First-principles data

CHCCH(O)CHCCH on Rh(100) was studied in r²SCAN+rVV10//rev-vdW-DF2 (remark: the same calculation in rev-vdW-DF2 missed its lab check), where its formation energy taking CH4(g), H2O(g) and H2(g) as reference states equals 6.27 eV.
CCH2CH2CCCHCHC adsorbed on N-precovered Ir(111) with 3.9 N atoms per nm² (supercell area of 1.03 nm²) was studied in rev-vdW-DF2 (remark: this method missed its lab check on clean surfaces), where its energy of formation from CH4(g) and H2(g) equals 7.99 eV and its adsorption energy difference from the bare surface (positive if weaker) equals 1.26 eV.
Within HSE06 (relaxed in HSE06), interstitial O2 in amorphous In-Zn-O (In:Zn = 1:1) (at a site beside a void where it rests at charge 0 as a triplet O2 molecule, with O bonded to Zn at 2.30 Å, In at 2.46 Å, and O bonded to Zn at 2.47 Å, Fermi level at the conduction band minimum, against O2 gas) (remark: a learned potential made the glass; not checked against measurements, and a related check on crystals missed; without dispersion; one site in one model) is found to have a charged-state formation energy (q = -1) of 1.29 eV.
Within rev-vdW-DF2, atomic Rh adsorbed on Si-terminated MnP-type RhSi(011) (axes b < a < c) precovered with 15.2 Si per nm² (supercell area of 1.58 nm²) (remark: this method missed its lab check on clean surfaces) is found to have a formation energy with solid elemental Rh as reference of -0.59 eV and an adsorption energy difference from the bare surface (positive if weaker) of -1.29 eV.
Within r²SCAN+rVV10//rev-vdW-DF2, Al(CH3)2 adsorbed on Al/Co-terminated CoAl(110) precovered with 3.3 CH2CHCH2 per nm² (0.91 nm² cell) (remark: the same calculation in rev-vdW-DF2 missed its lab check on clean surfaces; the slab's lower magnetic state isn't used) is found to have a formation energy with Al(s), CH4(g) and H2(g) as reference states of -0.09 eV.
CH2CC(ads) on Ti5Si3(0001) with Si/Ti termination was studied in RPBE//rev-vdW-DF2 (remark: the same calculation in rev-vdW-DF2 missed its lab check; the program warned about an electronic state), where its energy of formation from CH4(g) and H2(g) equals 3.62 eV.
Ni(CH2CHCH2)Cp adsorbed on Ni/Si-terminated NiSi(111) precovered with 2.6 H per nm² (supercell area of 1.16 nm²) was studied in r²SCAN+rVV10//rev-vdW-DF2 (remark: the same calculation in rev-vdW-DF2 missed its lab check on clean surfaces), where its ΔE_form vs. gas-phase CpNi(CH2CHCH2) equals -1.34 eV and its adsorption energy difference from the bare surface (positive if weaker) equals 0.81 eV.
interstitial O in amorphous In-Zn oxide (In:Zn = 1:3) (at a site where it rests at charge 0 as a peroxide ion, with O bonded to Zn at 1.98 Å, Zn at 2.00 Å, and O bonded to Zn at 1.99 Å, In at 2.14 Å, Fermi level at the conduction band minimum, against ½O2) was studied in HISS (remark: a learned potential made the glass; not checked against measurements, and a related check on crystals missed; one site in one model), where its charged-state formation energy (q = 0) equals 0.64 eV.
Within rev-vdW-DF2, RuH(ads) on RuAl(110) with Al/Ru termination (remark: this method missed its lab check) is found to have a ΔEf vs. Ru(s) and H2(g) of 1.26 eV.
self-trapped holes (a peroxide at charge +2) in amorphous In-Ga-Zn oxide (In:Ga:Zn = 2:3:1) (on atoms within a few Å of an O site at the top of the valence band, originally bonded to Ga at 1.86 Å, Zn at 1.88 Å, In at 2.06 Å, Fermi level at the conduction band minimum, against the perfect film) was studied in r2SCAN meta-GGA (remark: a learned potential made the glass; not checked against measurements, and a related check on crystals missed; one site in one model; the holes would rather be in the valence band), where its charged-state formation energy (q = +2) equals 3.17 eV.
hydrogen interstitial close to the amorphous HfO2/amorphous Al2O3 interface (d = 2.7 Å from interface 1 into a-HfO2, bonding: 1 O (q = +1), 2 Hf (q = -1), EF = VBM of a-HfO2, reference: molecular H2) was studied in HISS (remark: one site in one model; includes a wider rearrangement of the stack; its depth differs with its charge; not checked against measurements), where its ΔHf (q = +1) equals -3.76 eV.
Within RPBE//rev-vdW-DF2, CHOH adsorbed on Mo(110) precovered with 2.9 (CH3)3CN per nm² (1.75 nm² cell) (remark: the same calculation in rev-vdW-DF2 missed its lab check on clean surfaces) is found to have a formation energy taking CH4(g), H2O(g) and H2(g) as reference states of 2.20 eV.
Within r2SCAN meta-GGA, interstitial H near the interface of orthorhombic Hf0.5Zr0.5O2(100) on amorphous Al2O3 (1.4 Å into the orthorhombic Hf0.5Zr0.5O2 from interface 1, bonded to 1 O + 1 Zr at charge +1, bonded to 2 Hf + 1 Zr at charge -2, Fermi level at the VBM of orthorhombic Hf0.5Zr0.5O2, against H2 molecules) (remark: one site in one model; the H stays a proton, with its electrons on the stack's own atoms; not checked against measurements) is found to have a ΔHf (q = 0) of 2.37 eV.
self-trapped holes (a peroxide at charge +2) in amorphous Ga-Zn oxide (Ga:Zn = 2:1) (on atoms within a few Å of an O site at the VBM, initially bonded to Ga (1.82 Å), Zn (1.85 Å) and Zn (1.91 Å), EF at the CBM, relative to the pristine film) was studied in HISS (remark: a learned potential made the glass; not checked against measurements, and a related check on crystals missed; one site in one model), where its charged-state formation energy (q = +2) equals 5.83 eV.
V_O defect in the interface region of HfO2 on GaN(0001) (a-HfO2/GaN(000-1) N-face, interface 2, 3.9 Å into the a-HfO2, site bonded to 4 Hf, EF = E_VBM(GaN), O2 molecule reference) was studied in HISS (remark: one site in one model; the defect moves or rebonds away from this site; a lower structure may be missing; not checked against measurements), where its ΔHf (q = +2) equals -1.26 eV.
Within optB88-vdW//rev-vdW-DF2, adsorbed MoCl on Si-terminated Mo3Si(110) carrying 5.9 pre-adsorbed O per nm² (supercell area of 1.35 nm²) (remark: the same calculation in rev-vdW-DF2 missed its lab check on clean surfaces) is found to have a formation energy with Mo(s), HCl(g) and H2(g) as reference states of -1.03 eV and an adsorption energy difference from the bare surface (positive if weaker) of -0.18 eV.
acac adsorbed on Al/Cu-terminated η2-CuAl(001) (axes b < c < a) (acac: acetylacetonate) was studied in rev-vdW-DF2 (remark: this method missed its lab check), where its formation energy taking CH4(g), H2O(g) and H2(g) as reference states equals 2.93 eV.
adsorbed H atom on CO-precovered Ru(10-15), CO precoverage 8.9 × 10¹⁴ cm⁻² (supercell area of 1.35 nm²) was studied in r²SCAN+rVV10//rev-vdW-DF2 (remark: the same calculation in rev-vdW-DF2 missed its lab check on clean surfaces; the search may have missed a lower arrangement of the layer), where its ΔEf (vs. H2(g)) equals -0.45 eV and its adsorption energy difference from the bare surface (positive if weaker) equals 0.31 eV.
CHCHCHCHCO on Pt(111) was studied in r²SCAN+rVV10//rev-vdW-DF2 (remark: the same calculation in rev-vdW-DF2 missed its lab check), where its formation energy taking CH4(g), H2O(g) and H2(g) as reference states equals 5.41 eV.
the Ga_Al defect near the Al2O3-on-Al0.25Ga0.75N(0001) interface (4.8 Å into the amorphous Al2O3 from interface 1, the Ga face, (0001), of Al0.25Ga0.75N against Al2O3, at a site bonded to 4 O, Fermi level at the VBM of Al0.25Ga0.75N, against α-Ga and fcc Al) was studied in HSE06 hybrid DFT (remark: one site in one model; a hybrid's energy for a metal is a doubtful reference; not checked against measurements), where its ΔHf (q = 0) equals 2.73 eV, its ΔHf (q = -1) equals 6.92 eV and its ΔHf (q = -2) equals 10.31 eV.
Within r2SCAN meta-GGA, the Al2O3/4H-SiC(0001) interface with one nearby C atom replaced by Si (0.5 Å into the 4H-SiC from interface 2, the C face, (000-1), of 4H-SiC against Al2O3, at a site bonded to 1 O + 3 Si, Fermi level at the VBM of 4H-SiC, against Si and graphite) (remark: one site in one model; not checked against measurements) is found to have a ΔHf (q = +2) of 0.69 eV and a ΔHf (q = 0) of 0.92 eV.
Within RPBE//rev-vdW-DF2, CoH(PF3)(ads) on CoSi2(110) with Co/Si termination (remark: the same calculation in rev-vdW-DF2 missed its lab check) is found to have a formation energy referenced to solid Co and gas-phase HF, PH3 and H2 of -2.42 eV.
Within r²SCAN+rVV10//rev-vdW-DF2, SiHI2 on Si-terminated tetragonal MoSi2(112) with 6.5 preadsorbed Br atoms per nm² (supercell area of 1.24 nm²) (remark: the same calculation in rev-vdW-DF2 missed its lab check on clean surfaces; the surface itself rearranges; the layer rearranges into a higher form than its reference, and a lower one may exist; the layer has a lower arrangement that the search missed) is found to have a formation energy taking HI(g), SiH4(g) and H2(g) as reference states of -1.64 eV.
an O vacancy near the interface of amorphous La2O3 on amorphous SiO2 (1.5 Å into the amorphous La2O3 from interface 2, at a site bonded to 4 La, Fermi level at the VBM of amorphous La2O3, against O2 molecules) was studied in r2SCAN meta-GGA (remark: one site in one model; a lower electronic state wasn't relaxed; not converged with the cell's size; not checked against measurements), where its ΔHf (q = 0) equals 6.26 eV.
Hf(CH2)(CH3)Cp2 adsorbed on Hf/N-terminated HfN(100) was studied in rev-vdW-DF2 (remark: this method missed its lab check), where its formation energy with Hf(s), CH4(g) and H2(g) as reference states equals 9.85 eV.
Within HISS, interstitial O near the interface of amorphous HfO2 on amorphous InGaZnO4 (5.5 Å into the amorphous HfO2 from interface 2, bonded to 2 Hf + 1 O at charge +2, bonded to 3 Hf at charge -2, Fermi level at the VBM of amorphous InGaZnO4, against O2 molecules) (remark: one site in one model; its depth differs with its charge; not checked against measurements) is found to have a ΔHf (q = +1) of -0.92 eV and a ΔHf (q = -1) of 3.48 eV.
Si on Hf's site near the interface of monoclinic HfO2(001) on amorphous SiO2 (0.4 Å into the monoclinic HfO2 from interface 2, at a site bonded to 7 O, Fermi level at the VBM of monoclinic HfO2, against Si and hcp Hf) was studied in r2SCAN meta-GGA (remark: one site in one model; not checked against measurements), where its ΔHf (q = +2) equals 1.98 eV and its ΔHf (q = 0) equals 2.92 eV.
a Si vacancy defect near the (001) Si/Al2O3 interface (1.8 Å into the Si from interface 2, the lower (001) face of Si against Al2O3, at a site bonded to 4 Si, Fermi level at the VBM of Si, against Si) was studied in HISS (remark: one site in one model; the defect moves or rebonds away from this site; includes a wider rearrangement of the stack; not checked against measurements), where its ΔHf (q = 0) equals 1.89 eV.
Within rev-vdW-DF2, SiHCl2 on Si-terminated tetragonal WSi2(112) with 14.5 preadsorbed F atoms per nm² (supercell area of 1.24 nm²) (remark: this method missed its lab check on clean surfaces; the surface itself rearranges; the layer rearranges into a higher form than its reference, and a lower one may exist; the layer has a lower arrangement that the search missed; may include a further rebuilding of the surface) is found to have a formation energy taking HCl(g), SiH4(g) and H2(g) as reference states of -1.76 eV.
an O vacancy near the interface of SiO2 on the polar faces of 4H-SiC (model 3) (2.7 Å into the amorphous SiO2 from interface 1, the Si face, (0001), of 4H-SiC against SiO2, at a site bonded to 2 Si, Fermi level at the VBM of 4H-SiC, against O2 molecules) was studied in r2SCAN meta-GGA (remark: one site in one model; not checked against measurements), where its ΔHf (q = +2) equals 4.95 eV, its ΔHf (q = +1) equals 5.62 eV and its ΔHf (q = 0) equals 5.40 eV.
Within rev-vdW-DF2, Ni(CH3C(O)CHC(CH2)O)(ads) on Ni2Al3(10-11) with outermost Al layer (remark: this method missed its lab check) is found to have a formation energy referenced to solid Ni and gas-phase CH4, H2O and H2 of 2.50 eV.
Within HISS, oxygen interstitial defect in amorphous In-Ga-Zn oxide of metal composition In:Ga:Zn = 1:3:6 (site in which it sits as a peroxide ion with charge 0, the two O atoms having Zn neighbours at 1.92, 1.95, 2.24 Å and at 1.98, 2.10 Å respectively, Fermi level at E_CBM, μ_O = ½E_tot(O2)) (remark: a learned potential made the glass; not checked against measurements, and a related check on crystals missed; a single hole may be bound too weakly; one site in one model; includes a lasting rearrangement of the glass) is found to have a charged-state formation energy (q = -1) of -0.71 eV.